According to phonons alone in r²SCAN, at 300 K, B2N3Ni2Pr3 (space group No. 139) has a mean free path of electrons at 300 K in r2SCAN, with any correction for spin-orbit coupling of 4.1 nm and a phonon-limited resistivity at 300 K in r2SCAN, with any correction for spin-orbit coupling of 50.51 μΩ cm.

According to r²SCAN+U, the europium gadolinium copper oxide EuGdCuO4 (space group No. 107) has a volume of 12.8 Å³/atom.

According to DFT (r2SCAN), AgV2O6 (space group P-1) has a volume of 11.6 Å³/atom.

At the r²SCAN+rVV10 level, the (011) surface of NbIBr2Cl (space group Immm) shows a surface energy of 0.11 J/m2.

At the ensemble Monte Carlo (on r²SCAN's valleys corrected by HSE06) level, the barium zinc oxide BaZnO2 (space group No. 152) shows a maximum drift velocity of electrons of 1.71 10⁷ cm/s, a field at which electrons reach 90% of their maximum velocity of 360 kV/cm, an electron mobility along the field by Monte Carlo of 88 cm²/(V s), a mean energy of electrons at 300 kV/cm of 0.112 eV, a mean velocity of electrons over their first 50 nm at 300 kV/cm of 1.32 10⁷ cm/s and a drift velocity of electrons at 300 kV/cm of 1.37 10⁷ cm/s.

According to BSE on r²SCAN, Br2FHo (space group No. 194) has a linear dichroism of the F K edge of 0.96 Mb and a depth of the F K edge's first peak under the conduction band by the Bethe-Salpeter equation of -0.1 eV.

At the DFT (r2SCAN) level, a (1 1 -1)-oriented GaO4Sb surface (space group No. 14) shows a surface energy of 1.20 J/m2.

According to hybrid DFT (HSE06), MgBe2Te3 (space group Cmc21) (temperature: 300) has a lattice thermal conductivity in its best direction at 300 K by the Boltzmann equation in HSE06 of 19.01 W/(m K), a mean lattice thermal conductivity with one isotope of each element at 300 K by the Boltzmann equation in HSE06 of 20.79 W/(m K), a share of the heat-carrying phonons' scattering that is by four-phonon collisions at 300 K by the Boltzmann equation in HSE06 of 11.9 %, a free path beyond which half of the heat is carried at 300 K by the Boltzmann equation in HSE06 of 128.5 nm, a lattice thermal conductivity along a at 300 K by the Boltzmann equation in HSE06 of 15.93 W/(m K) and a lattice thermal conductivity along b at 300 K by the Boltzmann equation in HSE06 of 17.49 W/(m K).

According to DFT (PBEsol), the Sr-Pd-Au compound Sr3Pd2Au3 (space group No. 63) has a formation energy of -0.62 eV/atom.

At the DD-RSH-CAM with spin-orbit coupling level, Ag2MgS4Si (space group No. 7) shows a calculated band gap of 3.85 eV.

According to r²SCAN+rVV10, the (001) surface of Sr2Pt2Cd (space group Immm) has a work function of 2.39 eV.

At the DFT (r2SCAN) level, a (2 1 0)-oriented surface of thallium gallium chloride TlGaCl4 (space group No. 62) shows a surface energy of 0.08 J/m2.

According to DFT (r2SCAN), the Sc-Ir compound Sc5Ir3 (space group No. 193) has a magnetic moment of 0.00 μB/atom.

According to DFT (r2SCAN), β1-AlCu3 has a phonon-limited resistivity at 300 K along the best direction in r2SCAN, with any correction for spin-orbit coupling of 4.42 μΩ cm.

According to r²SCAN+rVV10, the strontium nickel sulfide SrNi3S3 (space group No. 176) (remark: the magnetic order is undecided) has a magnetic moment of 0.00 μB/atom.

At the r²SCAN+rVV10 level, B2MgO4 (space group No. 60) shows a shear modulus of 26 GPa and a Young's modulus of 71 GPa.

At the DFT (r2SCAN) level, C2N2O2Sr (space group No. 161) shows a magnetic moment of 0.00 μB/atom.

According to DFT (r2SCAN), As3SbSi2Zn2 (space group No. 5) has a volume of 22.9 Å³/atom.

According to r²SCAN+rVV10, the Y-Ni-In compound YNiIn2 (space group No. 63) has a shear modulus of 48 GPa and a Young's modulus of 124 GPa.

According to HSE06, with r²SCAN's spin-orbit correction, As2O9S2 (space group No. 14) has a calculated band gap in the photodiode of 5.92 eV.

According to DFT (r2SCAN), layered perovskite O4RuSr2 (space group No. 139) has a density of 5.89 g/cm³, an energy above competing phases of -15 meV/atom and a states at Fermi level of 0.22 per eV per atom. As measured, it has a density of 5.911 g/cm³ (K2NiF4 type).

According to r²SCAN+rVV10, Bi2In2Se5 (space group R3m) has a bulk modulus of 31 GPa.

According to r²SCAN+rVV10, a (0 1 0)-oriented surface of lithium tin selenide Li2SnSe3 (space group No. 9) has a surface energy of 0.51 J/m2.

At the Boltzmann equation in r²SCAN+rVV10 level, Cu2GeS3TeZn (space group No. 1) (temperature: 300) shows a mean lattice thermal conductivity at 300 K by the Boltzmann equation in r2SCAN of 6.99 W/(m K), a lattice thermal conductivity in its worst direction at 300 K by the Boltzmann equation in r2SCAN of 6.71 W/(m K), a ratio of the best direction's lattice thermal conductivity to the worst's at 300 K by the Boltzmann equation in r2SCAN of 1.09, a mean width of the phonons, as a share of their frequency, at 300 K by the Boltzmann equation in r2SCAN of 2.30 % and a share of the lattice thermal conductivity that is tunnelling between modes at 300 K by the Boltzmann equation in r2SCAN of 1.47 %.